DFT results

Crystal & Symmetry & System & Theory & Remark & Result \\
\hline
the reaction SiH2OC(CH3)(CHC(CH3)(O))* → SiHOC(CH3)(CHC(CH3)(O))* + H* on Si-terminated PtSi(011) (axes b < a < c) & - & - & optB88-vdW//rev-vdW-DF2 & the same calculation in rev-vdW-DF2 missed its lab check; an earlier saddle may be higher; no saddle was found on the path & energy of the proposed path's top above the adsorbed reactant 0.06 eV \\
4H-SiC & P6$_{3}$mc, #186 & P-vacancy pair (P$_\text{Si}$–V$_\text{Si}$), 4H polytype, charge -1, spin 1, on the hexagonal site of Si and the quasi-cubic site of Si, about Cs symmetry, nucleus: Si with 4 C at 1.83 to 1.90 Å, 1.83 Å from the atom with the most spin, mean of 2 alike & DD-PBE0 on HSE06 geometries & the isotropic part lacks core polarization & isotropic ²⁹Si hyperfine coupling a 13.4 MHz; axial ²⁹Si hyperfine coupling b (A∥ = a + 2b) 0.22 MHz \\
a-SiBCN containing 8 at.% H (Si$_{28}$B$_{24}$N$_{54}$C$_{8}$H$_{10}$ cell) & - & one He atom, bottleneck in one cell, ring of 3 Si + 4 B + 1 C + 6 N, center 1.46 Å from the closest atom of the pristine glass, closest contact d(He–H) = 1.74 Å & r2SCAN+rVV10 & the glass is a bond-switching model & length of the hop over the barrier 9.9 Å; largest net move of an atom of the glass in the hop over the barrier 0.0 Å; barrier of that single hop from its shallower side (at coarser settings) 0.50 eV; barrier of that single hop from its deeper side (at coarser settings) 0.50 eV \\
non-crystalline InGaZnO$_{4}$ & - & Ga atom (bonded to 4 O; 3.39 Å from the defect) at an O vacancy holding one H (charge -1; as H on metal; the missing O was bonded to 2 In and 2 Zn; nearest metals Zn at 1.6 Å, Zn at 2.2 Å, In at 2.3 Å, In at 2.6 Å and Zn at 3.1 Å) & LAK on r2SCAN geometries & such values missed their lab check; a learned potential made the glass; it may ionize in a larger cell; metals trap two of the electrons, and in HSE06 such forms are almost never as stable as charge +1; includes a lasting rearrangement of the glass; the sign means little, as η is near 1 & quadrupole coupling C_Q of ⁷¹Ga -7.2 MHz \\
ZnMe2 adsorbed on α-quartz SiO2(0001) with 9.7 geminal silanols per nm² & - & coverage 0.70 per nm², intact & HSE06-D3//r2SCAN+rVV10 & the same calculation in r2SCAN+rVV10 missed its lab check & adsorption energy (negative if bound) -0.40 eV \\
capture of a free electron by vapor-phase SiCl$_{3}$(OCH$_{2}$CF$_{3}$) with dissociation to SiCl$_{3}$⁻ + OCH$_{2}$CF$_{3}$ & - & - & PBE0-D3(BJ)//ωB97X-D3(BJ) & not checked against measurements & thermochemical threshold energy at 0 K 1.92 eV \\
one Ir adatom on the Mo(110) surface biaxially compressed by 3% & - & - & PBEsol & not checked against measurements & hopping diffusion barrier in the easiest direction 0.848 eV \\
reaction Si(OSiH$_{3}$)$_{2}$F-OSiH$_{3}$ + HF + H$_{3}$PO$_{4}$ (aq, Si-O cleavage, SiO$_{2}$ cluster model) & - & associative reaction path, 1 M etchant as a preformed complex, 3 added explicit waters & ωB97M-V/SMD//B3LYP-D4 & this method missed its lab check & Gibbs energy of the reactant complex relative to the separated reactants (25 °C) 31.3 kJ/mol; Gibbs energy of the first transition state relative to the separated reactants (Si-F forms and H transfer, 25 °C) 60.0 kJ/mol; Gibbs energy of the first intermediate relative to the separated reactants (adduct, 25 °C) 43.2 kJ/mol; Gibbs energy of the second intermediate relative to the separated reactants (adduct, 25 °C) 48.3 kJ/mol; Gibbs energy of the third transition state relative to the separated reactants (Si-O breaks, 25 °C) 53.9 kJ/mol; Gibbs energy of the product complex relative to the separated reactants (25 °C) 34.2 kJ/mol \\
gas-phase reaction CH3NNH → CH3NN + H & - & - & RPBE//PBE0-D3(BJ) & not checked against measurements & reaction enthalpy at 298 K 248.0 kJ/mol \\
Si(001)-2x1 with a chemisorbed Cl layer & - & band of the symmetric Ge-H stretch of GeH3 bonded to Ge (one mode per cell) at the reacting site after the step GeH4(g) + Cl* → GeH3* + HCl(g) (at a surface Ge atom next to Si), in-plane cell area of 2.4 nm² & r2SCAN+rVV10 & not checked against measurements; this method's intensities are noisy on Si and Ge, and weak ones by twofold or more; the product may have lower forms & infrared intensity (per cell, field normal to the surface) 16 km/mol \\
OH-covered bixbyite In$_{2}$O$_{3}$(111), bridging OH site density 3.4 per nm² & - & reaction O-H* + O-ZnEt* → (O)2Zn* + C2H6 (later ligand exchange; following O-H* + ZnEt2 → O-ZnEt* + C2H6; the grafted Zn is bonded to one O and one OH of the surface), A = 1.78 nm² per surface cell & rev-vdW-DF2//r2SCAN+rVV10 & not checked against measurements & reaction energy (to the separated products, at the best site found) 1.04 eV \\
amorphous Al2O3 with 7.2 OH per nm² & - & diethylzinc adsorbed, 1.11 nm² cell, gas at 10 Pa & transition-state theory on ωB97M-V//r2SCAN+rVV10 & not checked against measurements; one patch of a glass that a learned potential made; the slab has a lower form & log10 of the equilibrium fractional coverage by the intact molecule, ignoring reactions (250 °C) -2.8 \\